First-principles data

* Pd4Ni [I4/mmm]: SevenNet-0 (machine-learned potential) C44 84.62 GPa, polycrystalline Poisson's ratio ν (Hill average) 0.363, aggregate compressional wave velocity VP 4.639 km s⁻¹, polycrystalline transverse sound velocity 2.153 km s⁻¹, Debye temperature from elastic constants 295.1 K
* TiNbMo2 [P4/mmm], Fe substituting for Mo, 1 in 16: r²SCAN+rVV10 density of states N(E) averaged over approximately EF ± 0.4 eV 1.071 states/eV per atom
* KHI2 [I4/mcm]: r2SCAN meta-GGA reciprocal of the direction-averaged inverse hole effective mass 0.789 m_0, G_VRH 6.04 GPa, isotropic Young's modulus in the Voigt–Reuss–Hill (VRH) scheme 15.34 GPa, C11 23.22 GPa, C12 11.78 GPa, C13 5.55 GPa
* NaBiHf2O6 [C2/m, No. 12], neutral O vacancy (VO) (3-fold site), supercell size: 30 atoms, reference: pure elements: r2SCAN meta-GGA (remark: doubtful) ΔEf 4.42 eV
* SrN [C2/m, No. 12]: BEEF-vdW density of states N(E) averaged over approximately EF ± 0.2 eV 0.519 states/eV per atom
* CrB-type MnB, Sc atom occupying a Mn lattice site (ScMn), substituted fraction x = 1/12: PBEsol+DMFT maximum dynamically screened moment of a d shell in the paramagnetic state 1.468 μB, maximum instantaneous local moment of a d shell 2.358 μB
* SrPdNiZn [R3m, No. 160], (11-20) slab, t_film = 6.4 Å: HSE06 hybrid DFT (remark: doubtful: it includes the strain energy of another functional's geometry) surface energy σ 0.99 J/m²
* Zr4PtCu [P4/mmm, No. 123], neutral antisite Pt on the Zr sublattice (PtZr) (14-fold site), supercell size: 24 atoms, reference: pure elements: optB88-vdW (remark: doubtful: it includes the strain energy of another functional's geometry) ΔEf -0.18 eV
* Pd3In [Pm-3m], Pb substituting for Pd, 1 in 24: PET-OMat-S (machine-learned potential) substitutional energy 0.09 eV
* RbCuMnTe2 [Imm2, No. 44]: vdW-DF-cx highest spin magnetic moment among all atomic sites 4.026 μB
* Cu2InGaS4 [I-42m, No. 121], Hg atom occupying a Cu lattice site (HgCu), substituted fraction x = 1/8: DFT (PBEsol) (remark: doubtful: two programs disagree under PBEsol) substitutional energy 1.54 eV
* Y2ScInN4 [C2/m], Sn substituting for In, 1 in 4: HSE06 hybrid DFT computed maximum bandgap in the neighbourhood of the Fermi energy 1.884 eV, computed energy gap between occupied and unoccupied states 0.000 eV
* ScTiAl6 [P4/mmm, No. 123]: v2-sregTM density of states N(E) averaged over approximately EF ± 0.4 eV 0.434 states/eV per atom
* SrMg2Sn2 [Cmme, No. 67], Pb atom occupying a Sn lattice site (PbSn) (4-fold site), substituted fraction x = 1/12: optB88-vdW (remark: doubtful: it includes the strain energy of another functional's geometry) substitutional energy 0.17 eV
* Ir4CuAl5 [P4/mmm, No. 123]: HSE06 hybrid DFT density of states N(E) averaged over approximately EF ± 0.2 eV 0.171 states/eV per atom
* Y3CBi [P4/mbm], (100) surface, 10.3 Å film: PET-OMAD-S (machine-learned potential) (remark: doubtful) surface energy σ 0.91 J/m²
* MgIr4 [I4/m, No. 87], (110) slab, t_film = 4.3 Å: r²SCAN+rVV10 work function 4.80 eV
* Ti3Se4 [P6_3/m, No. 176], C atom occupying a Se lattice site (CSe) (6-fold site), substituted fraction x = 1/16: DFT-LDA (remark: doubtful: the average over energy may be far from the value at the Fermi level itself, and can even change the other way) density of states N(E) averaged over approximately EF ± 0.4 eV 0.648 states/eV per atom
* SrSn2Se3 [Pmc2_1, No. 26]: MS1 reciprocal of the direction-averaged inverse hole effective mass 0.257 m_0
* ilmenite-type MgGeO3, Mo atom occupying a Mg lattice site (MoMg), substituted fraction x = 1/8: DFT (PBEsol) substitutional energy 6.03 eV
* Na5Cl4Br [C2/m, No. 12]: HSE06 hybrid DFT computed lowest direct bandgap 5.776 eV
* CoNi2, (0001) film, about 12 Å thick ({111} on the underlying cubic axes): BLYP net magnetization 1.02 μ_B/atom
* BaAg2SiS2Te2 [C2, No. 5], (100) slab, t_film = 10.7 Å: DFT (PBEsol) ionization potential (IP) 5.09 eV
* Y4ScSe4 [I4/m, No. 87], (110) slab, t_film = 6.2 Å: HSE06 hybrid DFT computed E_gap 0.00 eV